crystal & symmetry & system & method & remark & result \\
\hline
BGaLi2S4 & I-4, #82 & - & HSE06 & - & softest optical mode frequency at q = 0 (negative if unstable) 136.3 cm^-1 \\
IrNb2Ti3 & R-3m, #166 & - & LDA (VWN) & - & electronic density of states near the Fermi level (within about 0.2 eV) 1.005 states/eV per atom \\
Ag2CuSn & Amm2 & - & SG4 & - & electronic density of states near the Fermi level (within about 0.2 eV) 0.272 states/eV per atom \\
BrPb4SbSe2 & I4/mmm, #139 & - & PET-OMAD-S (machine-learned potential) & - & elastic modulus C44 5.71 GPa; maximum zone-centre vibrational frequency of the computational cell 139.3 cm^-1; Poisson's ratio (Voigt–Reuss–Hill average) 0.337; longitudinal wave velocity of the polycrystalline aggregate 2.752 km/s; transverse sound velocity v_t of the polycrystalline aggregate 1.365 km/s; elastic Debye temperature θ_D 146.4 K \\
Ba3Lu4O9 & R32, #155 & [11-20]–[1-100] shear strain: +5.4% & PBEsol & without LO-TO splitting & highest-frequency Γ mode without LO–TO splitting 679 cm^-1 \\
Ga4CN2O & I-42m & on the lattice of Al4CN2O & sX-LDA & - & theoretical E_g^dir 3.060 eV \\
ordered Sn0.25Ge0.375Si0.375 & Cmm2, #35 & - & SG4 & - & cell volume per atom 24.1 A^3/atom \\
SnTaV & Imma, #74 & - & OFR2 & - & cell volume per atom 17.2 A^3/atom \\